With DFT (PBEsol), we obtain for a tetragonal ordered ZnS0.4Se0.2Te0.4(100) slab (I-4m2) (6.1 Å film) an E_surf of 0.41 J/m^2.